r2SCAN+rVV10 gives atomic F adsorbed on Ge(100)-(2×1), with one SH and one H on each dimer, and every SH on the same side of the row (coverage 0.78 per nm²) (remark: a bond of the surface opens) a shortest bond from adsorbate F to surface Ge of 1.79 Å and a shortest hydrogen bond (S-H···F, from the surface's H to the acceptor) of 2.07 Å.